Compound, Space group, Case, Theory, Result, expt.
hexagonal Mg2IrSn, P63/mmc, (0001) surface, DFT (r2SCAN), adsorption energy of the undissociated H2 molecule with the r²SCAN meta-GGA -0.06 eV, -
NiRh2InB, P4/mmm, "(100) surface, no spin", DFT (r2SCAN), surface energy 1.77 J/m², -
tetragonal MgHf3N4, I4/mmm, -, r²SCAN+rVV10, ρ 11.41 g/cm^3; energy relative to competing phases 15 meV/atom; E_coh per atom 7.02 eV atom⁻¹; DOS at EF 0.19 per eV per atom, -
La4Bi3Se, P2/c, -, r²SCAN+rVV10, calculated E_gap 0.00 eV, -
tetragonal TaNi6Ga, P4/mmm, -, DFT-PBEsol, shear modulus μ 109 GPa; Young modulus 282 GPa, -
Ra2AuScO4, P4/mmm, -, DFT (r2SCAN), ρ 8.55 g/cm^3; energy relative to competing phases -68 meV/atom; E_coh per atom 5.38 eV atom⁻¹, -
Cu16Al16TeSe16S15, C2, (10-1) surface, DFT (r2SCAN), surface energy 0.58 J/m², -
hexagonal Nb2GeN, P63/mmc, (10-10) surface, DFT (r2SCAN), vacuum work function 3.91 eV, -
mcbirneyite (Cu3V2O8), -, -, r²SCAN+U, ρ 4.50 g/cm^3; energy relative to competing phases 6 meV/atom, "density 4.5 g/cm³ (mcbirneyite, calculated from X-ray cell)"
Chevrel phase InMo6Se8, R-3, (01-12) surface, DFT (r2SCAN), surface energy 0.36 J/m², -
cubic KPaO3, Pm-3m, -, DFT (r2SCAN), ρ 6.39 g/cm^3; energy relative to competing phases -63 meV/atom; E_coh per atom 6.52 eV atom⁻¹, -
Ruddlesden-Popper Ba2SnO4, -, -, hybrid DFT (HSE06), calculated lowest direct bandgap 4.71 eV, -